Simulation summary

tetragonal AgMoF6 (P4_2/mcm); r2SCAN+U (remark: the magnetic order is undecided); maximum on-site magnetic moment: 0.54 μB; saturation magnetic polarisation J_s: 0.10 T; energetic preference for ferromagnetism over the lowest-lying alternative ordering: -0.1 meV per magnetic atom
orthorhombic AgPb2BS4 (Amm2); r2SCAN+rVV10; average volume per atom: 22 Å³ per atom